Computed values

DFT-r2SCAN gives Ru2FrO8 (R-3m, No. 166) a nearest neighbours (Ru–O) of 1.70 Å and a nearest neighbours (Fr–O) of 3.19 Å.
DFT-r2SCAN gives RuRhBa2O6 (C2/m, No. 12) a nearest neighbours (Ru–O) of 1.96 Å, a nearest neighbours (Rh–O) of 2.03 Å and a nearest neighbours (Ba–O) of 2.65 Å.